First-principles data

At the DFT-r2SCAN level, Mg₅V₄O₉ (P3̄1m, No. 162) shows a net magnetization of 0.00 Bohr magnetons per atom.

According to r2SCAN+rVV10, CdIn2S4 (Fd-3m) has a mass density of 4.86 g/cm^3, an E_hull (compound itself excluded from the hull) of -43 meV atom⁻¹ and an E_coh of 3.52 eV/atom. Experimentally, it has a density of 4.85 g/cm³ (cadmoindite).

At the r2SCAN+rVV10 level, the gadolinium monoxide (213̄0) surface (P6₃/mmc, No. 194) shows an electron work function of 2.93 eV.

At the r2SCAN+rVV10 level, the Li₂HoYTe₄ (001) surface (P2/m, No. 10) shows a γ_surf of 0.51 J/m^2.

According to DFT-r2SCAN, the (110) surface of TaAu2 (I4/mmm) has an electron work function of 4.86 eV.

At the r2SCAN+rVV10 level, Cs₂InBTe₅ (P1, No. 1) shows an average volume per atom of 38.9 Å^3/atom.

At the r2SCAN+rVV10 level, Cs₃CaSn₂Br₉ (Ima2, No. 46) shows a formation energy from the elements of -1.65 eV/atom.

At the DFT-r2SCAN level, Mg₄NiO₅ (C2/c, No. 15) shows a mass density of 4.14 g/cm^3, an E_hull (compound itself excluded from the hull) of 85 meV atom⁻¹ and an E_coh of 5.11 eV/atom.

According to r2SCAN, harmonic, Sr9Mg4Sb9 (Pbam) has a r2SCAN wavenumber of the lowest Γ-point optical phonon (negative when imaginary) of 23 cm⁻¹, a max. phonon frequency at q = 0 (r2SCAN, without NAC) of 258 cm⁻¹, a lowest r2SCAN phonon frequency at zone-boundary points q = G/2 (negative if imaginary) of 14 cm⁻¹, a r2SCAN most negative phonon frequency (0 if no imaginary modes) of 0 cm⁻¹, a r²SCAN maximum phonon frequency ω_max of 265 cm⁻¹ and a r2SCAN phonon frequency averaged over all modes of 117 cm⁻¹.

At the DFT-r2SCAN level, lutetium arsenate (I4₁/a, No. 88) shows a surface energy weighted by Wulff facet area fractions of 1.22 J/m^2, a Wulff area ratio A_{hkl}/A_total for the dominant form of 37 %, a flatness of the Wulff polyhedron of 1.34, an elongation of the equilibrium morphology of 1, a Wulff shape sphericity Ψ of 0.94 and a nanoparticle formation energy (size 5 nm) of -2.446 eV/atom.

At the DFT-HSE06 level, Cr2B9P13 (P3m1) shows a calculated min. direct gap of 0.87 eV.

According to DFT-r2SCAN, Ti24Ge5N21 (R3m) has a formation energy from the elements of -1.69 eV/atom.

According to DFT-r2SCAN, NdNi2Ge2 (I4/mmm) has an average volume per atom of 16.7 Å^3/atom.

At the DFT-r2SCAN level, the Sr₃NTe (210) surface (Pm3̄m, No. 221) shows a γ_surf of 0.24 J/m^2.

At the DFT-r2SCAN level, CuInUS₃ (Cmcm, No. 63) (remark: the magnetic order is undecided) shows a net magnetization of 0.00 Bohr magnetons per atom.

At the DFT-HSE06 level, W₄TeS₇ (R3m, No. 160) shows a calculated Eg of 1.62 eV.

At the r2SCAN+rVV10, without spin-orbit coupling, over all directions level, cadmium hydroxyfluoride (Pnma, No. 62) shows an electron band mass of 0.40 m0.

According to r2SCAN+rVV10, the MgCd₂BeS₄ (011) surface (Pc, No. 7) has a γ_surf of 0.60 J/m^2.

At the DFT-r2SCAN level, Ti6RhGa (P-6m2) shows an average volume per atom of 16.2 Å^3/atom.

According to DFT-r2SCAN, GdBiTaV₅O₁₈ (P1, No. 1) has a formation energy from the elements of -2.59 eV/atom.

According to r2SCAN+rVV10, Tl₃In₂AlSe₆ (I4/mcm, No. 140) has a formation energy from the elements of -0.73 eV/atom.

According to DFT-r2SCAN, Rb₈K₈Na₇InAl₈F₄₈ (Fm3̄m, No. 225) has a formation energy from the elements of -3.42 eV/atom.

According to HSEsol, Li3I2Br (Cmc21) has an average volume per atom of 29.1 Å^3/atom.

At the DFT-r2SCAN level, AlZr₄N₃ (P6₃/mmc, No. 194) shows a bulk modulus B0 of 190 GPa.